Simulation summary

With r2SCAN, we obtain for Ag2BeSnS4 [I-42m] a r2SCAN λep at a hole doping of 0.1 h⁺/atom of 0.34, a logarithmic average phonon frequency ω_log at 0.1 holes per atom in r2SCAN of 12.4 meV, an anisotropic Tc at a doping of 0.1 holes per atom (r2SCAN) of 0.2 K and a r2SCAN Tc for p-type doping of 0.1 holes per atom of 0.1 K. With r2SCAN, we obtain for AgGaP4Si2 [I-42m] a r2SCAN λep at a hole doping of 0.1 h⁺/atom of 0.37, a logarithmic average phonon frequency ω_log at 0.1 holes per atom in r2SCAN of 14.7 meV, an anisotropic Tc at a doping of 0.1 holes per atom (r2SCAN) of 0.3 K and a r2SCAN Tc for p-type doping of 0.1 holes per atom of 0.3 K. With r2SCAN, we obtain for Cu2GaInS4 [I-42m] a r2SCAN λep at a hole doping of 0.1 h⁺/atom of 0.17, a logarithmic average phonon frequency ω_log at 0.1 holes per atom in r2SCAN of 14.4 meV, an anisotropic Tc at a doping of 0.1 holes per atom (r2SCAN) of 0.0 K and a r2SCAN Tc for p-type doping of 0.1 holes per atom of 0.0 K. With r2SCAN, we obtain for N4Si2W [P63/mmc] a r2SCAN λep at a hole doping of 0.1 h⁺/atom of 1.22, a logarithmic average phonon frequency ω_log at 0.1 holes per atom in r2SCAN of 29.2 meV, an anisotropic Tc at a doping of 0.1 holes per atom (r2SCAN) of 30.7 K and a r2SCAN Tc for p-type doping of 0.1 holes per atom of 31.8 K. Calculations on Ba3Si4P6 [P21/m] with r2SCAN yield a r2SCAN λep at a hole doping of 0.1 h⁺/atom of 0.54, a logarithmic average phonon frequency ω_log at 0.1 holes per atom in r2SCAN of 9.5 meV, an anisotropic Tc at a doping of 0.1 holes per atom (r2SCAN) of 1.5 K and a r2SCAN Tc for p-type doping of 0.1 holes per atom of 1.4 K. With r2SCAN, we obtain for S2W [P63/mmc] a r2SCAN λep at a hole doping of 0.1 h⁺/atom of 0.42, a logarithmic average phonon frequency ω_log at 0.1 holes per atom in r2SCAN of 19.5 meV, an anisotropic Tc at a doping of 0.1 holes per atom (r2SCAN) of 1.3 K and a r2SCAN Tc for p-type doping of 0.1 holes per atom of 1.1 K. In experiments on S2W (2M), the superconducting temperature is 8.8 K. Calculations on zinc-blende InP [F-43m] with r2SCAN yield a r2SCAN λep at a hole doping of 0.1 h⁺/atom of 0.24, a logarithmic average phonon frequency ω_log at 0.1 holes per atom in r2SCAN of 13.8 meV, an anisotropic Tc at a doping of 0.1 holes per atom (r2SCAN) of 0.0 K and a r2SCAN Tc for p-type doping of 0.1 holes per atom of 0.0 K. Calculations on AsBeP [Pna21] with r2SCAN yield a r2SCAN λep at a hole doping of 0.1 h⁺/atom of 0.92, a logarithmic average phonon frequency ω_log at 0.1 holes per atom in r2SCAN of 20.0 meV, an anisotropic Tc at a doping of 0.1 holes per atom (r2SCAN) of 14.7 K and a r2SCAN Tc for p-type doping of 0.1 holes per atom of 13.6 K. Calculations on Ag2In2Se3Te [C2] with r2SCAN yield a r2SCAN λep at a hole doping of 0.1 h⁺/atom of 0.36, a logarithmic average phonon frequency ω_log at 0.1 holes per atom in r2SCAN of 6.4 meV, an anisotropic Tc at a doping of 0.1 holes per atom (r2SCAN) of 0.1 K and a r2SCAN Tc for p-type doping of 0.1 holes per atom of 0.1 K.